Calculations on RbAgNiF<sub>5</sub> (No. 74) with PBE+U yield a max. atomic spin moment m<sub>s</sub> of 1.810 Bohr magnetons.
With PBE, we obtain for Hf<sub>2</sub>NbMoN<sub>4</sub> (No. 156) (+1.6% biaxial strain parallel to (0001)) an out-of-plane strain ε<sub>⊥</sub> for the (0001) orientation of -1.071 %.